Computed values

| Formula | Space group | Theory | Result |
|---|---|---|---|
| YAgZn4 | F-43m | r2SCAN meta-GGA | interband ε2 (0.5 eV) 73; interband ε2 (0.75 eV) 32; interband ε2 (1 eV) 18; interband ε2 (1.25 eV) 29; interband ε2 (1.5 eV) 40; interband ε2 (2 eV) 23 |
| Sc$_{2}$MgNbC | P4/mmm, no. 123 | r2SCAN meta-GGA | interband ε2 (0.5 eV) 23; interband ε2 (0.75 eV) 28; interband ε2 (1 eV) 27; interband ε2 (1.25 eV) 23; interband ε2 (1.5 eV) 17; interband ε2 (2 eV) 15 |
| Mg$_{4}$In$_{2}$Bi | I-42d, no. 122 | r2SCAN meta-GGA | interband ε2 (0.5 eV) 149; interband ε2 (0.75 eV) 104; interband ε2 (1 eV) 61; interband ε2 (1.25 eV) 45; interband ε2 (1.5 eV) 35; interband ε2 (2 eV) 20 |
| La$_{5}$In$_{2}$Ge | Pbam, no. 55 | r2SCAN meta-GGA | interband ε2 (0.5 eV) 61; interband ε2 (0.75 eV) 45; interband ε2 (1 eV) 42; interband ε2 (1.25 eV) 31; interband ε2 (1.5 eV) 26; interband ε2 (2 eV) 21 |
| Zr$_{4}$IrAg | P4/mmm, no. 123 | r2SCAN meta-GGA | interband ε2 (0.5 eV) 64; interband ε2 (0.75 eV) 58; interband ε2 (1 eV) 45; interband ε2 (1.25 eV) 33; interband ε2 (1.5 eV) 31; interband ε2 (2 eV) 25 |
| BaRh2GeP | I4mm | r2SCAN meta-GGA | interband ε2 (3 eV) 9.4; interband ε2 (5 eV) 6.6 |
| Ti$_{6}$CO$_{2}$ | Pnnm, no. 58 | r2SCAN meta-GGA | interband ε2 (0.5 eV) 55; interband ε2 (0.75 eV) 33; interband ε2 (1 eV) 32; interband ε2 (1.25 eV) 27; interband ε2 (1.5 eV) 22; interband ε2 (2 eV) 18 |
| Ca$_{2}$GeN | Cmcm, no. 63 | r2SCAN meta-GGA | interband ε2 (0.5 eV) 2.0; interband ε2 (0.75 eV) 9.3; interband ε2 (1 eV) 9.3; interband ε2 (1.25 eV) 6.8; interband ε2 (1.5 eV) 5.4; interband ε2 (2 eV) 6.2 |
| Pt3RhTe8 | C2/m | r²SCAN+rVV10 | interband ε2 (0.5 eV) 21; interband ε2 (0.75 eV) 33; interband ε2 (1 eV) 38; interband ε2 (1.25 eV) 32; interband ε2 (1.5 eV) 32; interband ε2 (2 eV) 27 |
| BaNi2Al5 | Immm | r2SCAN meta-GGA | interband ε2 (3 eV) 15; interband ε2 (5 eV) 6.5 |
| Fr$_{2}$GdF$_{6}$ | P-62m, no. 189 | r2SCAN meta-GGA | interband ε2 (3 eV) 0.00; interband ε2 (5 eV) 0.00 |
| CaScTaIr$_{2}$ | I-4m2, no. 119 | r2SCAN meta-GGA | interband ε2 (3 eV) 11; interband ε2 (5 eV) 12 |